Q: What does r²SCAN+SOC give for the barium copper aluminum silicide BaCuAlSi2 (space group I-4m2)?
A: The calculated band gap is 0.0 eV.

Task: estimate the PBEsol result for BiCrO3 (bismuth chromite) (space group R-3c) (remark: not the ground state; without LO-TO splitting).
Answer: highest phonon wavenumber at q = 0 (without LO–TO splitting) 648 1/cm

Task: estimate the r2SCAN result for normal spinel magnesium aluminate (ε_[110] = +1.6%, uniaxial).
Answer: lowest zone-center optical phonon frequency (negative if imaginary) 264.6 1/cm, directionally averaged lattice thermal conductivity κ_L at room temperature 35.08 W m-1 K-1 and Tr(κ_L)/3 at room temperature with zero isotopic mass variance 35.52 W m-1 K-1
Measurements on unstrained MgAl2O4 (Fd-3m) find a thermal conductivity of 15 W/(m K) (ceramic).

Task: estimate the vdW-DF2 result for Li2Bi2O2SSe (space group P4mm).
Answer: E_f -1.3 eV/atom

Q: What does AM05 give for NaAlSnTeSe3 (space group P1)?
A: The hole effective mass (harmonic mean over directions) is 1.609 m0 and the ΔE_mix vs. I-4 NaAlSnSe4 and I-4 NaAlSnTe4 is 0.855 meV per atom.

Task: estimate the r²SCAN+D3(BJ) result for the hafnium tin sulfide HfSnS4 (space group P3m1) (-1.5% isotropic strain within the (0001) plane).
Answer: calculated smallest valence-to-conduction band gap at the same k-point 2.061 eV

Task: estimate the r2SCAN result for the mercury thallium tin iodide HgTl2SnI4 (space group C2/m).
Answer: volume 40 A^3/atom

Task: estimate the HSE06 result for the indium cadmium fluoride InCdF3 (space group Pm-3m) (using the InZnF3 cell parameters).
Answer: average nearest-neighbor distance ⟨d_NN⟩ 2.251 Å and avg. NN distance at the Cd site (6 neighbors) 2.079 Å

Q: What does HSE06 give for TaV2Mn intermetallic (space group Immm)?
A: The K_0 is 230 GPa.

Q: What does HSE06 give for the manganese cobalt phosphide MnCoP4 (space group P2/m) (using the MnRuP4 cell parameters)?
A: The net magnetic moment μ is 0.2 μB per atom.

Q: What does r²SCAN+SOC give for the zirconium niobium carbide ZrNb3C3 (space group R3m)?
A: The calculated band gap is 0.0 eV.

Q: What does r²SCAN+D3(BJ) give for ordered Mg0.5Cd0.5Te (space group P-4m2) (-1.5% isotropic strain within the (001) plane)?
A: The volume is 34 A^3/atom.